Q: What does HSE03 give for a (001) film of CoNi₂ (slab thickness of about 10 Å)?
A: The net moment is 1.2 μB per atom.

Task: estimate the PBEsol result for ordered Sn₀.₆Ge₀.₄ [Imma, No. 74].
Answer: density of states within about 0.4 eV of the Fermi level 0.143 states/eV per atom, shear modulus (Hill average) 24.83 GPa, Young's modulus (Hill average) 63.69 GPa, highest zone-centre vibration of the computed cell 227.2 cm⁻¹, Poisson's ratio (Hill average) 0.282 and Vickers hardness (empirical estimate) 3.749 GPa

Q: What does r²SCAN give for a P-on-S substitution in K₂MoO₃S [P-1, No. 2] (1 in every 4 substituted)?
A: The net spin moment of the cell is 1 μB and the largest spin moment on one atom is 0.431 μB.

Q: What does HSE06 give for a (11-20) film of PtFeO₂ (~8 Å thick, indexed on the ordered crystal's axes)?
A: The net moment is 0.5 μB per atom.

Q: What does PBEsol give for Al substituting for Ge (site 6 of 7) in Sn8Ge7Si [P1] (1 in 14)?
A: The substitution energy is -0.2 eV.

Task: estimate the r²SCAN+D3(BJ) result for the (001) surface of Pd3Au8 [C2/m] (9.9 Å film).
Answer: work function 5.1 eV

Task: estimate the PBEsol result for the (11-20) surface of Hf3ZrBi2As2 [P3m1] (3.9 Å film).
Answer: work function 4.5 eV

Q: What does PBEsol give for an Al-on-Zn substitution in RhZnSn [F-43m, No. 216] (1 in every 8 substituted)?
A: The substitution energy is -0.7 eV.

Q: What does r²SCAN+rVV10+SOC give for a neutral Pt vacancy in MgTiPtPd [F-43m, No. 216] (32-site supercell)?
A: The density of states within about 0.4 eV of the Fermi level is 0.681 states/eV per atom.

Task: estimate the LDA result for MgSnGeO₃ [Cm, No. 8] (remark: doubtful: the cell and its end members may not have kept one structure).
Answer: energy of mixing from MgSn2O3 and MgGe2O3 in the C2/m structure 12.49 meV/atom

Task: estimate the PBEsol result for a N-on-O substitution (site 2 of 4) in Sc₃AlO₆ [Cmc2₁, No. 36] (1 in every 24 substituted).
Answer: substitution energy 5.4 eV

Task: estimate the PBEsol result for the (110) surface of Zr3Co2Cu [P4/mmm] (6.7 Å film).
Answer: density of states within about 0.2 eV of the Fermi level 0.954 states/eV per atom

Q: What does HSEsol+SOC give for Mg₂Zn₃Se₄Te [R3m, No. 160]?
A: The mean electron mass is 0.14 electron masses.

Task: estimate the LDA result for PtAg₅ [P-62m, No. 189].
Answer: density of states within about 0.2 eV of the Fermi level 0.297 states/eV per atom

Task: estimate the r²SCAN+rVV10 result for a Ga-on-Al substitution in YAlGe [I4/mmm, No. 139] (1 in every 10 substituted).
Answer: substitution energy 0.1 eV

Q: What does M06-SX give for MgCdZn2O4 [Pmm2]?
A: The calculated widest gap near the Fermi level is 2.543 eV and the calculated gap between filled and empty levels is 2.543 eV.